elpasolite Cs2NaNpCl6: calculated and measured properties

Formation energy
- calculated, r2SCAN+rVV10: -2.399 eV/atom
- experiment: -2217.2 kJ/mol, or -2.298 eV/atom (formation enthalpy, 298.15 K)